Simulation summary

AuBa₂ (Fm3̄m, No. 225); DFT-PBEsol; elastic Debye temperature 100.4 K
ZnHgCd₂Te₄ (P3m1, No. 156); HISS; elastic Debye temperature 174.9 K